{"formula": "B at the Σ9 symmetric tilt GB in fcc Ir with boundary plane (114) and tilt axis [1-10]", "case": "solute coverage 0.8 atoms/nm²", "xc": "GGA-PBEsol", "remark": "the same calculation in r2SCAN missed its lab check; a lower structure may exist", "strongest-binding-site segregation energy, relative to the most stable site in bulk Ir (negative if bound) [eV]": -1.90}